Simulation summary

[r2SCAN+rVV10] clean GaN(10-10) surface, neutral S atom on N's site, 1.32 nm² cell (remark: the reference has a trapped carrier, so it depends on that one's depth): average bond length between S in the outermost atomic layer and its host neighbors = 2.31 angstrom, avg. S-host bond length (S in atomic layer 2) = 2.30 angstrom, average bond length between S in the third atomic layer and its host neighbors = 2.29 angstrom, mean length of the S atom's bonds to the host (in the fourth atomic layer) = 2.26 Å, mean bond length ⟨d(S–host)⟩ for S at a site in the 6th atomic layer = 2.25 angstrom